Calculated properties

r2SCAN+rVV10 predicts that ZrTeSeS [P21/m] (at 600 K) has a κ_ph of 2.0 W/m-K, an isotopically pure lattice thermal conductivity of 2.0 W/m-K, a polycrystalline lattice thermal conductivity (100 nm grain size) of 1.6 W/m-K, a lattice thermal diffusivity of 1.2 mm²/s, an isochoric heat capacity Cv of 1.66 MJ/(m³ K) and a heat-capacity-weighted anharmonic linewidth-to-frequency ratio in percent of 4.7.
r2SCAN gives Cu2ZnSiTe2S2 [C2] (at 600 K) a lattice contribution to the thermal conductivity parallel to a of 2.7 W/m-K, a lattice thermal conductivity κ_l in the b direction of 2.7 W/m-K and a κ_ph ∥ c of 2.7 W/m-K.
r2SCAN gives Na5AuO4 [C2/m] (at 600 K) a κ_ph of 3.4 W/m-K, an isotopically pure lattice thermal conductivity of 3.4 W/m-K, a polycrystalline lattice thermal conductivity (100 nm grain size) of 2.8 W/m-K, a lattice thermal diffusivity of 1.2 mm²/s, an isochoric heat capacity Cv of 2.72 MJ/(m³ K) and a heat-capacity-weighted anharmonic linewidth-to-frequency ratio in percent of 5.1.
r2SCAN+rVV10 predicts that S1 Se2 Zr1 [P2₁/m] (calculated at 300 K) has a lattice contribution to the thermal conductivity parallel to a of 3.1 W/m-K, a lattice thermal conductivity κ_l in the b direction of 5.2 W/m-K and a κ_ph ∥ c of 0.69 W/m-K.
r2SCAN+U predicts that Co1 F6 Pd1 [R-3] (calculated at 300 K) has a lattice contribution to the thermal conductivity parallel to a of 9.1 W/m-K, a lattice thermal conductivity κ_l in the b direction of 9.1 W/m-K and a κ_ph ∥ c of 13 W/m-K.
r2SCAN+U predicts that Ga2 Mn1 Mo1 O6 [C2/c] (calculated at 600 K) has a lattice contribution to the thermal conductivity parallel to a of 4.5 W/m-K, a lattice thermal conductivity κ_l in the b direction of 4.7 W/m-K and a κ_ph ∥ c of 6.3 W/m-K.
r2SCAN+rVV10 gives Al1 P1 Se1 [C2/m] (calculated at 600 K) a lattice contribution to the thermal conductivity parallel to a of 1.2 W/m-K, a lattice thermal conductivity κ_l in the b direction of 12 W/m-K and a κ_ph ∥ c of 3.5 W/m-K.
r2SCAN+U predicts that Sr3CoScO6 [R-3c] (at 300 K) has a κ_ph of 9.1 W/m-K, an isotopically pure lattice thermal conductivity of 9.1 W/m-K, a polycrystalline lattice thermal conductivity (100 nm grain size) of 6.5 W/m-K, a lattice thermal diffusivity of 3.6 mm²/s, an isochoric heat capacity Cv of 2.55 MJ/(m³ K) and a heat-capacity-weighted anharmonic linewidth-to-frequency ratio in percent of 1.3.
Measurements on CaCl2 (Pnnm) find a thermal conductivity of 0.04 W/(cm K). r2SCAN+rVV10 predicts that orthorhombic calcium chloride [Pnnm] (calculated at 300 K) has a κ_ph of 2.5 W/m-K, an isotopically pure lattice thermal conductivity of 2.6 W/m-K, a polycrystalline lattice thermal conductivity (100 nm grain size) of 2.2 W/m-K, a lattice thermal diffusivity of 1.8 mm²/s, an isochoric heat capacity Cv of 1.43 MJ/(m³ K) and a heat-capacity-weighted anharmonic linewidth-to-frequency ratio in percent of 3.2.
r2SCAN gives La1 S3 Sc1 [Pnma] (calculated at 300 K) a lattice contribution to the thermal conductivity parallel to a of 2.7 W/m-K, a lattice thermal conductivity κ_l in the b direction of 2.5 W/m-K and a κ_ph ∥ c of 2.1 W/m-K.
r2SCAN gives BaBiBO4 [P21/m] (at 300 K) a lattice contribution to the thermal conductivity parallel to a of 1.2 W/m-K, a lattice thermal conductivity κ_l in the b direction of 3.6 W/m-K and a κ_ph ∥ c of 2.4 W/m-K.
r2SCAN predicts that SbO2F [Cc] (at 600 K) has a κ_ph of 6.1 W/m-K, an isotopically pure lattice thermal conductivity of 6.1 W/m-K, a polycrystalline lattice thermal conductivity (100 nm grain size) of 4.8 W/m-K, a lattice thermal diffusivity of 2.0 mm²/s, an isochoric heat capacity Cv of 3.04 MJ/(m³ K) and a heat-capacity-weighted anharmonic linewidth-to-frequency ratio in percent of 4.3.
r2SCAN predicts that As4 Hf1 Ni3 Pd1 Ti2 [Pm] (calculated at 300 K) (remark: metallic, and in good metals electrons carry most of the heat; the lattice part leaves out scattering by electrons, so may be too high) has a lattice contribution to the thermal conductivity parallel to a of 3.4 W/m-K, a lattice thermal conductivity κ_l in the b direction of 5.2 W/m-K and a κ_ph ∥ c of 4.7 W/m-K.
r2SCAN gives ordered Hg₀.₂₅Cd₀.₇₅O [Pmn2₁] (calculated at 300 K) a lattice contribution to the thermal conductivity parallel to a of 1.6 W/m-K, a lattice thermal conductivity κ_l in the b direction of 1.5 W/m-K and a κ_ph ∥ c of 2.3 W/m-K.
r2SCAN+U gives Mo1 O5 Y2 [Pnma] (calculated at 600 K) a κ_ph of 4.2 W/m-K, an isotopically pure lattice thermal conductivity of 4.3 W/m-K, a polycrystalline lattice thermal conductivity (100 nm grain size) of 3.4 W/m-K, a lattice thermal diffusivity of 1.2 mm²/s, an isochoric heat capacity Cv of 3.40 MJ/(m³ K) and a heat-capacity-weighted anharmonic linewidth-to-frequency ratio in percent of 3.6.
r2SCAN gives ZnPtTeO6 [P42nm] (at 600 K) a κ_ph of 7.8 W/m-K, an isotopically pure lattice thermal conductivity of 7.9 W/m-K, a polycrystalline lattice thermal conductivity (100 nm grain size) of 5.8 W/m-K, a lattice thermal diffusivity of 2.3 mm²/s, an isochoric heat capacity Cv of 3.45 MJ/(m³ K) and a heat-capacity-weighted anharmonic linewidth-to-frequency ratio in percent of 2.1.